{"formula": "Be8Hf9Te8", "sg": "#164", "case": "(0001) surface", "xc": "PET-MAD", "adsorption energy of whole CH4 by a learned potential, which relaxed the structures [eV]": -0.42}